Calculated properties

HSE06 gives the Mg(Si)–Sn(Si) complex in alpha-quartz silicon(IV) oxide (spin magnetic moments of 2 and 1 μB in charge states +2 and +1, respectively, metastable in charge state +1) (remark: it has rearranged away from the named sites; the same atoms are lower as another defect; a real capture probably passes through an excited state; such barriers missed their lab check, and real ones can be far lower) a classical barrier to hole trapping by the defect in charge state +1, from configuration-coordinate curves of 0.18 eV.
HSE06 gives a vacancy of Si in diamond cubic Si (Fd-3m) (net spin 0 μB at charge +2 and 1 μB at charge +1) (remark: may be wrong, to judge by measurements; such barriers missed their lab check, and real ones can be far lower) an electron capture barrier from Marcus theory (initial charge state +2) of 1.79 eV, a classical barrier to hole trapping by the defect in charge state +1, from configuration-coordinate curves of 0.00 eV and a hole capture barrier from Marcus theory (initial charge state +1) of 0.00 eV.
rev-vdW-DF2//r2SCAN+rVV10 predicts that H2O adsorbed on a full inhibitor layer of acetylacetone (enol) (bound by Hacac + OH* → C5H7O2* + H2O; 3.6 per nm²) on a-Al2O3 (7.2 OH/nm²) (slab cell with a surface area of 1.11 nm²) (remark: r2SCAN+rVV10 missed its lab check on layers' densities and losses; one patch of a glass that a learned potential made; the slab has a lower form) has an adsorption energy for molecular (undissociated) adsorption, negative if favorable of -0.81 eV.
HSE06 (relaxed in HSE06) gives hydrogen interstitial (H_i) in amorphous InGaZnO4 (electron chemical potential at the CBM, ½H2 as the reservoir) (remark: a learned potential made the glass; the activation energy is too high, to judge by measurements) a sample-to-sample standard deviation of the sum of the lowest formation energy and the long-range migration barrier, charge state +1 of 0.06 eV.
HSE06-D3(BJ)//r2SCAN+rVV10 gives the reaction [C4H9S]* + MoCl5 → Cl* + [C4H9S]MoCl4 at a full inhibitor layer of butanethiol (bound by BuSH + OH* → C4H9S* + H2O; 4.1 per nm²), less one molecule per cell, on amorphous WO3 with 4.1 OH per nm² (a model of tungsten's native oxide) (1.46 nm² cell) (remark: not checked against measurements; one patch of a glass that a learned potential made) a net reaction energy with reactants and products at infinite separation of -0.26 eV.
rev-vdW-DF2//r2SCAN+rVV10 gives the reaction C3H10NSi* + H2 → C3H11NSi + H* at a full inhibitor layer of hexamethyldisilazane (bound by SiMe3(NHSiMe3) → SiC3H10N* + SiC3H9*; 1.3 per nm²) on clean Mo(110) (slab cell with a surface area of 1.54 nm²) (remark: r2SCAN+rVV10 missed its lab check on layers' densities and losses) an E(adsorbed products) − E(separated reactants) of -0.35 eV, a net reaction energy with reactants and products at infinite separation of 0.81 eV and an energy cost of desorbing the volatile by-product of 1.16 eV.
harmonic transition-state theory on RPBE//rev-vdW-DF2 gives the reaction Ru(dmpd)2* → Ru(CH3C(CH)CHC(CH2)CH3)(dmpd)* + H* on Ru(0001) precovered with 10.1 H per nm² (1.59 nm² cell, dmpd: 2,4-dimethylpentadienyl) (remark: the barrier may be too high, as the path starts above the reactants' lowest state; the search may have missed a lower arrangement of the layer; any barrier to entering the layer is left out; only an estimate, as no saddle converged; may be too fast, as any rise to the separated fragments isn't counted) a log10(reaction probability per collision from the gas) at 300 °C, site blocking by the layer ignored of -26.2.
HSE06 gives interstitial B in monoclinic HfO2 (P21/c) (in its lowest form at each charge) (remark: not checked against measurements) a change in defect formation energy at -1.5% volumetric strain under hydrostatic deformation, charge state -1, Fermi level at the VBM of 81 meV, a change in defect formation energy at +1.5% volumetric strain under hydrostatic deformation, charge state -1, Fermi level at the VBM of -63 meV, a strain-induced shift in formation energy under -2% in-plane biaxial strain on (001), q = -1, EF = E_VBM of 515 meV, a strain-induced shift in formation energy under +2% in-plane biaxial strain on (001), q = -1, EF = E_VBM of -421 meV, a formation energy change ΔE_form at the VBM for defect charge -1 (uniaxial stress ∥ [100], -1% strain) of 34 meV and a formation energy change ΔE_form at the VBM for defect charge -1 (uniaxial stress ∥ [100], +1% strain) of -36 meV.
rev-vdW-DF2//r2SCAN+rVV10 gives the reaction C6H13S* + H2O → HexSH + OH* at a full inhibitor layer of hexanethiol (bound by HexSH → C6H13S* + ½ H2; 6.1 per nm²) on bare Cu(111) (1.48 nm² cell) (remark: r2SCAN+rVV10 missed its lab check on layers' densities and losses) an E(adsorbed products) − E(separated reactants) of 1.22 eV, a net reaction energy with reactants and products at infinite separation of 1.76 eV and an energy cost of desorbing the volatile by-product of 0.54 eV.
LDA on r2SCAN+rVV10 geometries gives the Mg_Al–Hf_Al complex at a (10-10)-oriented 180° domain wall in wurtzite-phase AlN (zigzag 180° wall of IDB* type, supercell charge 0, defect coordinates (0.333, 0.667, 0), (-0.333, 0.333, -0.5) in the cell of the non-polar parent, A = 93 Å² per defect) (remark: not checked against measurements) an Eb to the domain wall (positive if attractive) of 0.051 eV and an absolute energy difference between the two domains of 0.072 eV.
r2SCAN gives the O(N)–Si(Al) complex in 2H-aluminium nitride (most stable geometry for each charge state) (remark: the pair may not be bound; its two charges lie on unlike sites or axes; not checked against measurements) a (0/2+) thermodynamic transition level above the valence band edge of 3.26 eV, a dε(+2/0)/dP, referenced to the VBM of 16 meV/GPa and a shift per unit pressure of the (+2/0) trap depth measured from the conduction band edge, EC − ET of 26 meV/GPa.
rev-vdW-DF2 gives HCN* → CH* + N* on Ir(111) precovered with 5.8 × 10¹⁴ CH cm⁻² (lateral cell area: 1.03 nm²) (remark: not checked against measurements) a reaction energy relative to isolated adsorbed species, without coadsorbate interactions of -0.47 eV.
r2SCAN+rVV10 predicts that the reaction Si-O + H2 → Si-H + H-O of one molecule with one Si-O bond in porous organosilicate glass (SiCOH) with two methyl groups to three Si (modelled as Si27C18O45H54) (at one 1.62 Å bond picked for a low transition state, with the attacked Si bonded to 3 O and 1 C, and the leaving O to 2 Si at an angle of 136° to the bond, before the molecule comes) (remark: the glass is a bond-switching model) has a net atomic charge on the attacked Si (Bader) of 3.15 e and a Bader charge on the leaving O atom of -1.64 e.
r2SCAN predicts that the negative Frank partial dislocation in boron monoarsenide (BAs) (F-43m, cubic) ((111) stacking fault bounded by 1/3⟨111⟩ partials running along ⟨110⟩, minimum-energy core found, arrayed dipoles with a core-to-core spacing of 14 Å) (remark: not checked against measurements) has a lower end of the bond-angle range at the B core of 90 °, a maximum bond angle at the B core of 144 °, a minimum Voronoi atomic volume deviation from the bulk value in the B dislocation core of -9.1 % and a maximum change in atomic Voronoi volume relative to bulk at the B core of 22.2 %.
r2SCAN+rVV10 gives a heterostructure of monolayer GaS on polar monolayer α-In2Se3 (30°-twisted 2×2-on-√3×√3 heterostructure, misfit strain in the polar layer, its octahedral side in contact, its dipole directed away from GaS) (remark: not checked against measurements) a GaS VBM with respect to the vacuum level below the polar layer of -5.171 eV, an E_CBM(GaS) − E_CBM(polar layer) of 1.930 eV and a lowest conduction-band energy of GaS referred to the vacuum on the polar-layer side of the heterostructure of -2.457 eV.
r2SCAN+rVV10 gives a Rh adatom on bare TiN(100) (remark: this method missed its lab check on metal adatoms; the program warned about an electronic state) an E_ads (vs. isolated atom, negative = bound) of -3.779 eV.
ωB97M-V//ωB97X-D3(BJ) gives Zn(CH3)2 + BH3 → ZnH(CH3) + BH2CH3 (gas-phase ligand exchange) (remark: not checked against measurements) a ΔH_rxn at 298 K of -30.1 kJ/mol, a ΔG_rxn (100 °C, 1 bar) of -34.1 kJ/mol, a ΔG_rxn (200 °C, 1 bar) of -35.6 kJ/mol, a ΔG_rxn (300 °C, 1 bar) of -37.2 kJ/mol and a ΔG_rxn (400 °C, 1 bar) of -38.8 kJ/mol.
HSE06 predicts that a W(Hf) center in hafnium zirconate (HfZrO4) (P2_1, monoclinic) (alloy with an ordered atomic arrangement) (remark: spin-orbit coupling matters here, and is left out; less sure for a partly filled d or f shell; the host's gap may be too narrow) has a (+/2+) thermodynamic transition level above the valence band edge of 3.07 eV, a (+/2+) thermodynamic transition level below the conduction band edge of 2.67 eV, a (0/+) thermodynamic transition level above the valence band edge of 3.44 eV, a (0/+) thermodynamic transition level below the conduction band edge of 2.30 eV, a (-/0) thermodynamic transition level above the valence band edge of 4.73 eV and a (-/0) thermodynamic transition level below the conduction band edge of 1.01 eV.
HSE06 gives ZrO2 (polar orthorhombic, No. 29) doped with La and Nb on 3.12% and 3.12% of the cation sites respectively (σ = 0, Zr30LaNbO64 SQS (one configuration), monodomain, direction 1 = longest axis, direction 3 = +P defined from the fluorite structure) (remark: not checked against measurements) a second-order elastic constant C11 of 315 GPa, a second-order elastic constant C22 of 391 GPa, a second-order elastic constant C33 of 382 GPa, a second-order elastic constant C23 of 129 GPa, a second-order elastic constant C13 of 90 GPa and a second-order elastic constant C12 of 122 GPa.
rev-vdW-DF2 predicts that cyclo[CH2CH2CH2CH2CH2CH]* on Pt(111) (remark: this method missed its lab check) has a formation energy relative to CH4(g) and H2(g) of 3.41 eV.
PBE0-D3(BJ)/SMD//B3LYP-D4 gives hydrolysis of Si(OSiH3)F2–OSiH3 (a cluster mimicking SiO2) at the Si–O bond promoted by H2SO4(aq) (1 M pre-complexed etchant, +3 explicit H2O, associative route) (remark: this method missed its lab check) a free energy of the pre-reaction complex with respect to the isolated reactants at 25 °C of 34.8 kJ/mol, a Gibbs energy of activation Δ‡G for TS1 measured from the isolated reactants (formation of the Si-O bond, 25 °C) of 60.7 kJ/mol, a Gibbs energy change from the separated reactants to the first intermediate (adduct) at 25 °C of 50.8 kJ/mol, a ΔG‡ of TS2 (2 H transfers) measured from the separated reactants at 25 °C of 53.8 kJ/mol, a relative free energy at 25 °C of the adduct formed as the second intermediate, with the sum of the isolated reactants set to zero of 52.8 kJ/mol and a relative Gibbs energy of TS3 (Si-O scission, 25 °C, separated reactants = 0) of 64.4 kJ/mol.
optB88-vdW//rev-vdW-DF2 gives SiCH3 adsorbed on Si-terminated MnP-type RhSi(011) (axes b < a < c) (remark: the same calculation in rev-vdW-DF2 missed its lab check) a formation energy E_f with respect to gaseous CH4, SiH4 and H2 of -0.43 eV.
PBEsol on rescaled r2SCAN geometries gives an unsupported 0.84-nm-thick nanosheet with (001) faces, made of nickel monosilicide (NiSi) (Pnma, orthorhombic) (conduction along [010] at 300 K, slab of 12 atomic layers cleaved to leave Si 0.59 Å above the underlying Ni plane on each face, ordered array of 5.9 N adatoms per nm² on the upper face) (remark: not checked against measurements; for the clean film: a slightly lower magnetic state may exist) a ballistic conductance ratio G/G_clean (same crystallographic direction) of 1.08.
optB88-vdW//rev-vdW-DF2 predicts that the RuCl2(CO)3_ads → RuCl(CO)3_ads + Cl_ads step on the Ru/Si-terminated surface of CsCl-type RuSi(110) (remark: the same calculation in rev-vdW-DF2 missed its lab check) has an Ea from the adsorbed reactant of 0.28 eV and a transition-state level on the energy profile, with the gas-phase reactant as zero of -2.82 eV.